1. Σ7 (111) twist grain boundary in fluorite CoSi2: GGA-PBEsol (remark: not checked against measurements; may include another fault beside the boundary; a lower structure may exist) work of separation 2.42 J/m²
2. symmetric [1-210] tilt GB on the (10-14) plane in hcp Zr: GGA-PBEsol (remark: not checked against measurements; the work of separation may be too high; may not be converged; may depend on the cell's size; the boundary is a wide layer) work of separation 3.24 J/m²
3. Σ31 (651)[-111] symmetric tilt grain boundary in bcc Ta: RPBE (remark: not checked against measurements; may depend on the cell's size) work of separation 3.75 J/m²
4. Σ57 (871)[-111] symmetric tilt grain boundary in fcc Ir: RPBE (remark: not checked against measurements) work of separation 3.84 J/m²
5. the L12 Al3Sc(111) / 11.5 F atoms per nm² / L12 Al3Sc(111) junction, listed from the bottom up, close-packed rows parallel, the two leads twinned: GGA-PBEsol (remark: the same calculation in r2SCAN missed its lab check; an idealized interface; the parted faces rebuild; a lower structure may exist) work of separation (at the weakest cut) 0.90 J/m²
6. (30-31)[1-210] symmetric tilt grain boundary in AlB2-type TiB2: GGA-PBEsol (remark: not checked against measurements) work of separation 6.27 J/m²
7. Σ67 (972)[-111] symmetric tilt grain boundary in bcc W: r²SCAN (remark: not checked against measurements) work of separation 4.88 J/m²
8. Σ3 (110) twist grain boundary in CsCl-type NiAl: r²SCAN (remark: not checked against measurements) work of separation 3.00 J/m²
9. (22-1)/(001)[1-10] Σ3 asymmetric tilt GB in CsCl-structured IrAl: r²SCAN (remark: not checked against measurements) work of separation 3.90 J/m²
10. Σ89 (13 3 0)[001] symmetric tilt grain boundary in bcc Mo: GGA-PBEsol (remark: not checked against measurements) work of separation 5.00 J/m²
11. CsCl-type RuAl(110) / C (3.2 atoms/nm²) / CsCl-type RuAl(110) stack, lower layer first, close-packed rows parallel: RPBE (remark: the same calculation in r2SCAN missed its lab check; an idealized interface; a lower structure may exist) work of separation (at the weakest cut) 3.58 J/m²
12. (31-43) twin boundary in A3 Ru: RPBE (remark: not checked against measurements) work of separation 3.96 J/m²
13. Σ57 (227)[1-10] symmetric tilt grain boundary in fcc Rh: RPBE (remark: not checked against measurements; the cut leaves faces that lie above the crystal's plain ones) work of separation 3.73 J/m²
14. Al-terminated θ-CuAl2(110)/Al2-terminated θ-CuAl2(110) interface with 3.3 × 10¹⁴ N atoms/cm², lower layer first, close-packed rows parallel: RPBE (remark: the same calculation in r2SCAN missed its lab check; an idealized interface) work of separation (at the weakest cut) 1.93 J/m²
15. junction of two C40-phase VSi2(0001) electrodes separated by a layer of F with an areal density of 7 atoms nm⁻², lower layer first, close-packed rows parallel: GGA-PBEsol (remark: the same calculation in r2SCAN missed its lab check; an idealized interface; a lower structure may exist) work of separation (at the weakest cut) 1.67 J/m²
16. Σ5 (001) twist grain boundary in diamond-cubic Si: HSE (remark: not checked against measurements) work of separation 2.65 J/m²